Calculated properties

According to r²SCAN+U+rVV10, the CsMnI3(10-11) surface (P63/mmc) (half a plane of I termination above Mn and, on the other side, half a plane of I termination above CsI) has a mean E_surf of 0.22 J/m2 and a mean direction-averaged surface stress (tensile positive) of 0.1 N/m.